Simulation summary

| crystal | space group | functional | remark | formation energy per atom [eV per atom] | expt. |
|---|---|---|---|---|---|
| magnetite (Fe3O4) | - | r²SCAN | doubtful: it includes the strain energy of another functional's geometry | -1.67 | formation enthalpy -1118.4 kJ/mol (magnetite, α, 298 K) |
| LuLaCO | R3m | r²SCAN | - | -1.81 | - |